Computed values

r2SCAN+rVV10 predicts that Pt-site Cu (CuPt) in rhombohedral PtCoO2 (space group R-3m, No. 166) (1 out of 7) has a ΔE_sub of 0.14 eV.
r²SCAN predicts that tetragonal SnGe4S3Te2 (space group I4mm, No. 107) has a cell parameter a of 4.068 angstrom, a c lattice constant of 29.64 angstrom, a ρ of 5.149 g/cm³, an average distance from each atom to its closest neighbor of 2.590 angstrom and a mean nearest-neighbour (NN) separation for sulfur of 2.415 angstrom.
mTASK gives a neutral As vacancy in Ca2MgPAs (space group Cmc21) (30-atom cell) a total spin moment ms of the cell of 1 μ_B and a largest local magnetic moment (spin contribution) of 0.055 μ_B.
GGA-PBEsol predicts that the orthorhombic V2HfMoO8(100) surface (space group Cmm2, No. 35) (t_film = 9.8 Å) has an average distance from each atom to its closest neighbor of 1.877 angstrom, a vertical distance between the film's topmost and bottommost nuclei of 9.144 angstrom and a smallest interatomic separation of 1.694 angstrom.
GGA-PBEsol gives the (101) surface of ZrTa2Al4 (space group I4/mmm) (12.6 Å film) a DOS within ~0.2 eV of EF of 0.586 states/eV per atom.
MACE-MPA-0 (machine-learned potential) predicts that Na4CuAgCl6 (space group Cmmm) has an isotropic shear modulus μ (Hill approximation) of 11.56 GPa, a VRH-averaged elastic modulus E of 29.62 GPa, a maximum phonon frequency at Γ (simulation cell) of 219.1 cm^-1, a Poisson's ratio (Hill) of 0.281, a polycrystalline longitudinal sound velocity of 3.569 km s⁻¹ and a shear sound speed (polycrystalline) of 1.969 km s⁻¹.
r²SCAN gives monoclinic PdAu3Cu2Sn8 (space group Pm, No. 6) a ρ of 9.476 g/cm³, an average distance from each atom to its closest neighbor of 2.691 angstrom, a c lattice constant of 9.494 angstrom, a lattice angle β of the conventional cell of 105.2 deg, a mean interatomic distance between palladium and its 8 nearest neighbouring atoms of 2.772 angstrom and a mean interatomic distance between gold and its 8 nearest neighbouring atoms of 2.844 angstrom.
DFT-LDA gives trigonal Ti6Sn2O (space group P-3m1, No. 164) a DOS within ~0.4 eV of EF of 1.073 states/eV per atom.
GGA-PBEsol predicts that NaBa4B3N6 (space group Im-3m) has a calculated widest gap in the density of states around EF of 2.078 eV and a calculated energy of the lowest unoccupied state relative to the highest occupied state of 2.078 eV.
DFT-LDA gives Ti-site Ta (TaTi) in Ruddlesden-Popper Sr2TiO4 (1 out of 9) (remark: doubtful: it includes the strain energy of another functional's geometry) a ΔE_sub of 0.84 eV.
r²SCAN gives Te-site P (PTe) in rhombohedral ordered ScTe0.5Se0.5 (space group R3m, No. 160) (1 out of 7) a DOS within ~0.4 eV of EF of 0.404 states/eV per atom.
PET-OMAD-S (machine-learned potential) predicts that a neutral Mg-on-Pd antisite (6-fold site) in MgZrPd (space group P31m) (27-atom cell, from the pure elements) has an energy of formation of 2.33 eV.